DFT results

## BiMg4Rb4As3 (#107)
r²SCAN results
average volume per atom: 30.6 Å3/atom

## In2IrO6 (#136)
MACE-MPA-0 (machine-learned potential) results
average volume per atom: 12.8 Å3/atom

## MoCo3Ge4 (R3)
PET-OMat-S (machine-learned potential) results
average volume per atom: 13.6 Å3/atom

## AuAg7Hf2 (#38)
HSE06 results
average volume per atom: 18.5 Å3/atom

## Mg4CuZn (I422)
PBEsol results
average volume per atom: 18.4 Å3/atom

## Hg4Au3AgSe3S (#1)
r²SCAN results
remark: doubtful: it relaxed to a cell whose proportions differ from the given one's by over 8%
average volume per atom: 26.5 Å3/atom

## AgRhMg6 (#139)
r²SCAN results
average volume per atom: 19.2 Å3/atom

## CuVO3 (Im-3)
PBEsol results
average volume per atom: 9.3 Å3/atom

## Fe4Co8In3Ga (Pm-3m)
PET-OMat-S (machine-learned potential) results
average volume per atom: 12.9 Å3/atom

## Sn3Pt4GeSe4 (#1)
r²SCAN results
average volume per atom: 20.4 Å3/atom

## Cu3ZnAl2 (Imma)
PET-OMAD-S (machine-learned potential) results
average volume per atom: 12.7 Å3/atom

## Pb2GeO4 (Fddd)
r²SCAN results
average volume per atom: 16.3 Å3/atom

## CoCuLa2Ge4 (#6)
MACE-MPA-0 (machine-learned potential) results
average volume per atom: 20.0 Å3/atom

## AgTa8 (#12)
PBEsol results
average volume per atom: 17.6 Å3/atom

## Au2Ca3Sr4 (#12)
PET-MAD-S 1.6 (machine-learned potential) results
average volume per atom: 40.1 Å3/atom

## BiCoLa4Sb (#38)
SevenNet-0 (machine-learned potential) results
average volume per atom: 30.4 Å3/atom